With r2SCAN meta-GGA, we obtain for ZnHgSeTe (#115) an atomic volume of 28.9 Å^3/atom.
Calculations on Al2Ga3P4As (#160) ((0001) biaxial strain, ε = +1%) with GFN1-xTB (tight binding) yield an elastic strain energy of 1.980 meV per atom and a mean biaxial stress (tension positive) of 1.405 GPa.
Calculations on Fe2Ca3O5Br2 (#139) ((001) plane strained biaxially by -4.5%, remaining dimensions unchanged) with rev-vdW-DF2 yield an electronic DOS in a window of about ±0.4 eV centered on the Fermi energy of 0.449 states/eV per atom, a spin polarization P close to the Fermi level of -56.94 % and a maximum site-projected spin moment of 2.089 μB.
Calculations on the potassium lithium hafnium sulfide K2Li2HfS4 (#12) (+2.25% [010]/[001] shear strain) with DFT (PBEsol) (remark: doubtful) yield a hole conductivity effective mass (directional harmonic mean) of 0.678 mₑ.
With HSE06 hybrid DFT, we obtain for chalcopyrite-type CuPN2 a theoretical bandgap energy of 3.35 eV.
Calculations on intermetallic Hf15Co (#65) with SevenNet-0 (machine-learned potential) yield a shear modulus (VRH average) of 7.58 GPa, a Young's modulus E in the Hill approximation of 22.18 GPa, a Voigt-Reuss-Hill Poisson ratio ν_VRH of 0.462, a longitudinal sound speed in the polycrystalline material of 2.857 km/s, a speed of sound (shear waves, polycrystal) of 0.756 km/s and a Debye characteristic temperature from elastic data of 92.53 K.
With DFT-LDA, we obtain for VSn3Se8 (P2/m) (remark: doubtful: it includes the strain energy of another functional's geometry) an E_form of -0.36 eV/atom.
With HISS, we obtain for ZrTaNbSb (I4/mmm) an electronic DOS in a window of about ±0.2 eV centered on the Fermi energy of 0.463 states/eV per atom.